Calculated properties

| Crystal | Symmetry | System | measured | Theory | Remark | Result |
|---|---|---|---|---|---|---|
| α-cristobalite SiO2(101) surface with a single-silanol density of 4.9 nm⁻² | - | reaction O-H* + InMe3 → O-InMe2* + CH4 (first ligand exchange), 1.63 nm² slab cell | - | transition-state theory on HSE06-D3(BJ)//r²SCAN+rVV10 | r2SCAN+rVV10 missed its lab check on barriers | log10 k (s⁻¹) for barrier crossing from the adsorbed state, 300 °C 6.9; log10 k (s⁻¹) for barrier crossing from the adsorbed state, 400 °C 7.6 |
| H-saturated Ge(100)-2×1 (two H per dimer, one on each Ge) | - | band of the Ge-Cl stretch of Cl bonded to Ge (one mode per cell) at the reacting site after the step Ge-H* + HfCl4 → Ge-Cl* + HfHCl3, lateral cell size 1.3 nm² | - | r²SCAN+rVV10 | the product may have lower forms | band position (harmonic approximation) 380 cm-1 |
| V_Si near the fully strained Si0.5Ge0.5/Si(001) heterointerface | - | z = 3.5 Å into Si0.5Ge0.5, with z = 0 at interface 1, site surrounded by 2 Ge and 2 Si nearest neighbours | - | HSE06 hybrid DFT | one site in one model | net spin moment of the cell at charge -1 1 Bohr magnetons; shortest interatomic distance across the vacant site, Si-Ge, for charge state q = -1 2.78 Å; Hirshfeld spin on the main spin-bearing atom, Si, q = -1 0.24 Bohr magnetons |
| the reaction CH2CNH* → CH2CN* + H* on Ni/Si-terminated NiSi(111) | - | - | - | harmonic transition-state theory on RPBE//rev-vdW-DF2 | the surface itself rearranges | decadic logarithm of the forward rate coefficient in s⁻¹ at 200 °C -2.3; decadic logarithm of the forward rate coefficient in s⁻¹ at 300 °C 0.4; decadic logarithm of the forward rate coefficient in s⁻¹ at 400 °C 2.4; log10 of the reverse reaction rate per site in s⁻¹ at unit coverages and 300 °C -1.4; log10 of the fraction of gas-phase collisions with the surface that lead to reaction at 300 °C -3.9 |
| intermetallic Al3Sc | No. 221 | solute Na atoms, chemical potentials bounded by the elemental phases or spontaneous vacancy formation, competing compounds not considered | - | r2SCAN meta-GGA | this method missed its lab check | equilibrium activation energy for diffusion by the Al vacancy mechanism, relative to its most stable site (Al-rich limit) 3.69 eV; equilibrium activation energy for diffusion by the Al vacancy mechanism, relative to its most stable site (Sc-rich limit) 1.93 eV |
| PH adsorbed on the Si-terminated (112) surface of tetragonal MoSi2 | - | - | - | rev-vdW-DF2 | - | net Bader charge of the adsorbate -0.66 e; adsorption-induced work function change at a coverage of one adsorbate per 1.24 nm² 0.11 eV; top harmonic vibrational frequency of the adsorbed species 2217 cm-1 |
| RhH(CO)⁺ → RhH⁺ + CO (gas phase) | - | - | - | ωB97M-V//ωB97X-D3(BJ) | not checked against measurements; unsure, as CCSD(T) disagrees | energy of dissociation at 0 K 2.08 eV |
| amorphous oxide of Ga and Zn in the atomic ratio 1:1 | - | Zn atom (neighbours O at 1.93, 1.95, 1.95 and 2.11 Å; nearest metal Zn at 2.75 Å; 3.79 Å from the defect) at an O vacancy (charge +1; the missing O was bonded to 1 Ga and 2 Zn; nearest metals Ga at 1.6 Å, Zn at 1.8 Å, Zn at 2.3 Å, Ga at 3.1 Å and Ga at 3.5 Å) | - | r2SCAN meta-GGA | a learned potential made the glass; this form is never the stable one in HSE06 | s-channel spin population in the atom's projector augmented-wave sphere -0.001 electrons; p-projected spin density integrated over the atomic PAW sphere -0.001 electrons; l = 2 spin population in the atom's PAW augmentation sphere 0.001 electrons |
| NbB2 | P6/mmm | - | a = 3.089, c = 3.3 Å (ε, AlB2 type) | r2SCAN meta-GGA | - | length of lattice vector a 3.102 Å; c-axis lattice parameter 3.324 Å |
| conversion of the ring species cyclo[C(CH2CH3)CH2CH2CH2CH2]* to cyclo[C(CH2CH3)CH2CH2CH2CH]* with release of H* onto Rh(111) | - | - | - | r²SCAN+rVV10//rev-vdW-DF2 | the same calculation in rev-vdW-DF2 missed its lab check; the slab's lower magnetic state isn't used | intrinsic activation energy of the surface step, from the adsorbed reactant 0.19 eV |
| intermetallic Mo3Al | No. 223 | F bound to the Al vacancy, fluorine with 5 Mo in its first coordination shell | - | r2SCAN meta-GGA | not checked against measurements | vacancy trapping energy of interstitial fluorine neglecting zero-point energy (positive when trapping is favorable) 2.59 eV; binding energy Eb between the vacancy and the F interstitial (zero-point vibrations included, positive if binding is favourable) 2.62 eV |
| amorphous InGaZnO4 (a-InGaZnO4) | - | Ga atom (bonded to 4 O at 1.84 to 1.88 Å), no defects, quench #2 | - | r²SCAN with semicore states | such values missed their lab check; a learned potential made the glass | NQCC C_Q for Ga-71 -16.5 MHz |